{"formula": "ZrPdAuSn", "sg": "F-43m", "case": "on the lattice of ZrPdCuSn", "xc": "MS2", "remark": "doubtful", "average v_F [10⁵ m/s]": 7.037}
{"formula": "NiAl3", "sg": "Pmmm", "xc": "PBEsol", "remark": "doubtful", "average v_F [10⁵ m/s]": 7.475}
{"formula": "ordered PdIn0.5Al0.5", "sg": "P4/mmm", "xc": "WC", "remark": "doubtful", "average v_F [10⁵ m/s]": 8.008}
{"formula": "Ti3In", "sg": "Pm-3m", "xc": "LDA", "remark": "doubtful", "average v_F [10⁵ m/s]": 1.946}
{"formula": "1T-SiTe2", "sg": "P-3m1", "case": "+1% uniaxial strain along [11-20]", "xc": "optB88-vdW", "average v_F [10⁵ m/s]": 4.547, "strain energy E_s [meV per atom]": 0.538, "longitudinal stress in uniaxial tension (+) or compression (−) [GPa]": 0.445}
{"formula": "CuLi", "sg": "Pm-3m", "xc": "r2SCAN", "remark": "doubtful", "average v_F [10⁵ m/s]": 9.731}
{"formula": "RhYC2", "sg": "Amm2", "case": "uniaxial strain ∥ [010]: +1%", "xc": "OFR2", "remark": "doubtful", "average v_F [10⁵ m/s]": 3.498}
{"formula": "Au3Ge", "sg": "Pm-3m", "xc": "vdW-DF3-opt2", "remark": "doubtful", "average v_F [10⁵ m/s]": 9.316}
{"formula": "GaCuW2", "sg": "Pmmm", "xc": "MS2", "remark": "doubtful", "average v_F [10⁵ m/s]": 5.323}
{"formula": "PtAgCu", "sg": "I4mm", "xc": "HISS+SOC", "remark": "doubtful", "average v_F [10⁵ m/s]": 11.17}
{"formula": "SnInCuMg", "sg": "P3m1", "xc": "r2SCAN+SOC", "remark": "doubtful", "average v_F [10⁵ m/s]": 9.467}
{"formula": "WAg2Cu", "sg": "P4/mmm", "xc": "SG4", "remark": "doubtful", "average v_F [10⁵ m/s]": 4.406}